First-principles data

[r2SCAN meta-GGA] Ni2Al3 (P-3m1), In on Ni's site, rich limits set by the pure elements or spontaneous vacancies, ignoring other compounds (remark: not checked against measurements): solution energy (Ni-rich, In from bulk In) = 2.86 eV, solution energy (Al-rich, In from bulk In) = 1.26 eV
[r²SCAN+rVV10 with HSE06 band edges] Al2SbAs (P-4m2), S-on-As substitution (SAs), ordered structure, atoms exchanged with the bulk elements (remark: not checked against measurements): formation energy with Fermi level in mid gap = -0.36 eV, most stable charge with Fermi level in mid gap = 1 e
[BEEF-vdW on rev-vdW-DF2 geometries] bare (101)-oriented anatase TiO2 substrate, ordered monolayer of the carboxylic acid C12H24O3 (R-COOH → RCOO* + H*, R = 11-hydroxyundecyl, H* on a surface anion) (remark: this kind of calculation missed its lab check): packing density with the lowest energy per molecule (out of 2.58, 3.45 and 5.17) = 3.45 molecules/nm²
[HSE06 hybrid DFT] cubic diamond (C), pair made of substitutional N and substitutional Al (NC–AlC), charge -1, spin 1/2, about Cs symmetry, nucleus: C with 4 C at 1.49 to 1.55 Å, 1.49 Å from the atom with the most spin, mean of 2 alike: isotropic ¹³C hyperfine coupling a = -25.5 MHz, axial ¹³C hyperfine coupling b (A∥ = a + 2b) = 0.95 MHz, net spin on the atom (in its Voronoi cell) = -0.002 electrons, net s spin on the atom (in its PAW sphere) = -0.004 electrons, net p spin on the atom (in its PAW sphere) = -0.016 electrons
[RPBE on r²SCAN geometries] ScAl (Pm-3m), Os-on-Al substitution (OsAl), Δμi ≤ 0 and vacancy E_f ≥ 0 as the only bounds on the rich limits, no limits from other compounds (remark: not checked against measurements): solution energy (Sc-rich, Os from bulk Os) = -1.33 eV, solution energy (Al-rich, Os from bulk Os) = -0.46 eV
[HSE06 on r²SCAN geometries] Ti-doped Si (Fd-3m, 3.9×10²⁰ cm⁻³, 0.781 at.% substitutional Ti), without spin-orbit coupling, periodic arrangement of neutral dopant atoms, undoped bulk r2SCAN cell dimensions (remark: not checked against measurements): number of free carriers per dopant in the host's bands = 0.00, theoretical band gap of the undoped host = 1.143 eV, theoretical gap between the doped cell's filled and empty bands (at the sampled k-points) = 1.155 eV
[r²SCAN with HSE06 band edges + a polaron self-interaction correction] YAG (Y3Al5O12) (Ia-3d), K on Y's site: zero phonon line (electron capture at charge -1) = 4.14 eV, relaxation energy (electron capture at charge -1) = 1.25 eV, mean phonon energy (electron capture at charge -1) = 67 meV, lower bound on the Huang Rhys factor (electron capture at charge -1) = 18.6, classical barrier to nonradiative capture (electron capture at charge -1) = 1.67 eV, emission width at 300 K (electron capture at charge -1) = 0.73 eV
[r²SCAN+rVV10] Bi5 on S-deficient monolayer MoS2 (freestanding, one S vacancy per 16 top S sites), lowest-energy geometry found, no chemical reaction with the support (remark: this method missed its lab check): binding energy per atom against free atoms (positive if bound) = 2.33 eV
[B2GP-PLYP-D3(BJ)//ωB97X-D3(BJ)] the gas-phase dissociative electron attachment e⁻ + W(C2Me2)(CO)5 → W(CO)5⁻ + MeC≡CMe, C2Me2: 2-butyne (remark: not checked against measurements): thermochemical threshold energy at 0 K = -0.72 eV
[r2SCAN meta-GGA] HfC (Fm-3m), Ni migration by the interstitial mechanism: Bader charge of Ni (in the lowest state) = -0.04 e, magnetic moment of Ni (in the lowest state) = 0 μB, relaxation volume (in the lowest state) = 15.3 Å³, shortest Ni-C distance (in the lowest state) = 2.02 Å, shortest Ni-Hf distance (in the lowest state) = 2.27 Å
[r²SCAN on r²SCAN+rVV10 geometries] bare α-Al2O3 (0001) substrate, reacted SiMe2Cl2 (split into C2H6ClSi (on O) and Cl (on Al)), adsorption density 0.73 nm⁻² (remark: other products may be lower): shift of the vacuum level by the adsorbate (relative to the adsorbate-free surface) = 0.66 eV
[HSE06 hybrid DFT] 4H-SiC (P63mc), pair made of an O interstitial defect and a Si monovacancy (O_i–V_Si), Si_h site, net magnetic moment 1 μB when the charge is +1 and 0 μB when it is 0 (remark: the same atoms are lower as another defect; the spin is unsure; may be a broken-symmetry spin state; such energies were too low in their lab check): vertical emission energy if radiative (electron capture at charge +1) = 1.41 eV, vertical photoionization energy (electron release from charge 0) = 2.96 eV, vertical emission energy if radiative (hole capture at charge 0) = 0.18 eV, vertical photoionization energy (hole release from charge +1) = 1.73 eV
[ωB97M-V//ωB97X-D3(BJ)] gaseous HfF3(PMe3), name: trifluoro(trimethylphosphine)hafnium (remark: not checked against measurements): adiabatic electron affinity (the anion is in loosely held pieces) = 0.64 eV
[PBE0-D3(BJ)//ωB97X-D3(BJ)] reactant complex of the gas-phase reaction HfCp2Cl2 + cyclo[OSiH2OSiH2] → Hf(OSiH2OSiH2(cyclo[CHCHCHCHCH]))CpCl2, singlet; second reactant: a molecular model of a siloxane ring of two Si; surface modeled: silica (remark: not checked against measurements): enthalpy at 298 K relative to the separated reactants = -50.0 kJ/mol
[r²SCAN on PBEsol geometries] Nb (Im-3m), B interstitial at the 1/2⟨111⟩ edge dislocation, 1/2⟨111⟩(110) slip system, dislocation line along ⟨112⟩, one defect every 8.0 Å along the dislocation (remark: this method missed its lab check in other metals): binding energy to the dislocation (positive if they attract) = 0.86 eV
[HSE06 on r²SCAN geometries] amorphous In-Ga-Zn oxide (In:Ga:Zn = 3:1:1), In atom (bonded to 5 O and 1 H; to 6 O without the defect; 1.97 Å from the defect) at an O vacancy with one H 3.6 Å away (charge -1; as H on metal; the missing O was bonded to 3 In; the metals nearest to the vacant site are Ga at 1.7 Å, In at 1.7 Å, In at 2.3 Å, In at 3.1 Å and In at 3.1 Å) (remark: such values missed their lab check, which had only other elements; a learned potential made the glass; it may ionize in a larger cell; metals trap two of the electrons, and in HSE06 such forms are almost never as stable as charge +1): quadrupole coupling C_Q of ¹¹⁵In = -281 MHz
[r2SCAN meta-GGA] rhombohedral LaAlO3 (R-3c), vacancy of Al next to interstitial H, charge -2, C1 symmetry, atom: the defect's H, with 1 O and 4 La as neighbours (remark: the structure changed as it relaxed): on-site force constant (stiffest axis, with all other atoms held) = 42.5 eV/Å², on-site force constant (middle axis, with all other atoms held) = 1.78 eV/Å², on-site force constant (softest axis, with all other atoms held) = 1.69 eV/Å², harmonic zero-point energy with H less that with D = 84 meV
[r²SCAN-D4/SMD//B3LYP-D4 with no outer waters] aqueous conversion of [Pb(C6H5O2)(H2O)2]⁺ (distorted seesaw, singlet, ligand bound by 1 phenolic O and 1 phenolic OH, protonated at coordinated phenolic O) to [Pb(C6H5O2)(H2O)3]⁺ (seesaw, singlet, ligand bound by 1 phenolic O, protonated at phenolic O), balanced by liquid water; ligand, in any protonation state: catecholate (remark: not checked against measurements): standard Gibbs energy change at 25 °C = 13.4 kJ/mol
[LC-ωPBE-D3(BJ)/SMD//B3LYP-D4] the aqueous cleavage of the Si-N bond of Si(NH2)F2-N(SiH3)2 (a cluster model of silicon nitride) by HF2⁻ with NH4⁺, 3 further explicit waters, etchant at 1 mol/L, its parts already together, associative path (remark: this method missed its lab check; in ωB97M-V/SMD it lies below a neighboring minimum, so is no barrier from that side): Gibbs energy of the first transition state relative to the separated reactants (Si-F forms and H transfer, 25 °C) = 38.1 kJ/mol, Gibbs energy of the fourth transition state relative to the separated reactants (H transfer, 25 °C) = -50.0 kJ/mol
[HISS + one-dimensional multiphonon theory with HSE06 coupling] alpha-quartz SiO2 (P3221), Ge on Si's site next to interstitial Na, net spin 1 μB at charge 0 and 0 μB at charge -1, in a metastable form at charge 0 (remark: it has rearranged away from the named sites; one charge is never the lowest (negative U); such values missed their lab check badly, and real capture can be far faster): direct multiphonon capture cross-section at 300 K (electron capture at charge 0) = 9.6e-24 cm²
[r²SCAN+rVV10] vacuum-separated Hf0.5Zr0.5O2 (-111) slab containing 6 cation layers and constructed from the monoclinic structure (space group P21/c), Hf and Zr in alternate planes, bare, doped with 1 La for Hf and 1 F for O per 44 Å² cell, dopants in the outermost cation layer (remark: not checked against measurements): shortest distance from La to F = 3.58 Å, mean change in the bond vectors far from the dopants = 0.00 Å
[r2SCAN meta-GGA] amorphous multicomponent oxide with In, Ga and Zn cations in a mole ratio of 2:1:2, O atom (bonded to 2 In and 2 Zn; 2.66 Å from the defect) at an O vacancy holding one H (charge +1; as H on metal; the missing O was bonded to 2 In and 1 Zn; nearest metals In at 2.1 Å, Zn at 2.5 Å, Zn at 2.6 Å, In at 2.7 Å and Zn at 3.2 Å) (remark: such values missed their lab check; a learned potential made the glass): quadrupole coupling C_Q of ¹⁷O = 2.73 MHz, field-gradient asymmetry η = 0.72
[r²SCAN on r²SCAN+rVV10 geometries] Si0.5Ge0.5(100)(2×1) surface with one chlorine atom bonded to each end of every dimer, N atom (in H8NSi3; bonded to 3 Si) of reacted trisilylamine (split into ClH8NSi3 (with Cl from the slab, with no bond to the surface) and H (on Ge)), adsorption density 0.82 nm⁻² (remark: one random arrangement of the alloy; other products may be lower): Bader charge of N (ground state) = -2.31 e, Bader charge of N (with the core hole, counting its charge) = -1.73 e, adsorbate's gain of Bader electrons with the core hole (which overstates the charge transfer) = 0.10
[HSE06 ΔSCF on r²SCAN+rVV10 geometries] fluorinated ZnO(10-10) (wurtzite) with F at 11.9 per nm², Cl atom (bonded to 2 Zn of the surface) of reacted AlMe2Cl (split into C2H6Al (on F, O and Zn) and Cl (on Zn)), adsorption density 0.75 nm⁻² (remark: not checked against measurements; the surface is metastable, as it has a lower form; other products may be lower): core-level Cl 2p3/2 binding-energy shift (relative to Cl bonded to Al in gaseous AlMe2Cl) = 0.20 eV
[DD-RSH-CAM] cubic SrTiO3 (Pm-3m), Co-on-Sr substitution (CoSr): distance from the Co atom to its nearest neighbour, O (charge -1) = 2.05 Å, displacement of the Co atom from the lattice site (charge -1) = 0.96 Å
[r²SCAN on r²SCAN+rVV10 geometries] fluorine-doped silicate glass (SiOF) with 7 at% F (Si36F8O68 supercell), reaction Si-F + H2S → Si-SH + HF of one molecule with one Si-F bond, minimum encountered when sampling such bonds (remark: barely checked against measurements; the glass is a bond-switching model; probably about 0.2 eV too low, to judge by coupled cluster on molecules): transition-state energy (relative to the free gas and the empty glass) = 1.75 eV
[r²SCAN on r²SCAN+rVV10 geometries] vitreous GeSe2, one HF molecule, most stable location in one simulation box, center-to-nearest-atom distance in undisturbed glass: 3.08 Å, shortest contact: H···Se 2.29 Å (remark: not checked against measurements; a learned potential made the glass): solution energy (from the free gas, negative if bound) = -0.34 eV
[r²SCAN+rVV10] S-substituted polar orthorhombic HfO2 (Pca2_1) with S on 6.25% of the anion sites, at zero stress, Hf32O60S4 supercell without domain walls, tensor axes: 1 long axis, 3 along P (P = 0 in fluorite) (remark: not checked against measurements): piezoelectric constant e33 = -1.78 C/m², piezoelectric constant e31 = -1.21 C/m², piezoelectric constant e32 = -1.81 C/m², piezoelectric constant e15 = -0.28 C/m², piezoelectric constant e24 = 0.48 C/m²
[r²SCAN with semicore states] amorphous indium-zinc oxide (1:1 In:Zn), Zn atom (bonded to 4 O at 1.94 to 2.00 Å), defect-free quenched configuration #6 (remark: such values missed their lab check; a learned potential made the glass): quadrupole coupling C_Q of ⁶⁷Zn = 29.1 MHz
[r²SCAN+rVV10] bare monoclinic ZrO2(-111), etch step ClF3(g) → ClF2 (on 1 O) + F (on 1 Zr) (ClF3 breaking its Cl-F bond), 1.33 nm² cell: zero-point correction to the reaction energy (from the separated reactants to the product) = 0.01 eV
[r2SCAN meta-GGA] Pt on Si's site near the interface of Si3N4 on Si(001), 3.9 Å into the Si from interface 1 (remark: one site in one model): transition level above valence band of Si (0/-1) = 0.69 eV
[rev-vdW-DF2] a 4-atom Sn cluster on monolayer 1T-SnS2, lowest form found, unreacted with the surface (remark: the same calculation in r2SCAN+rVV10 missed its lab check; the program warned about an electronic state): binding energy per atom against free atoms (positive if bound) = 2.91 eV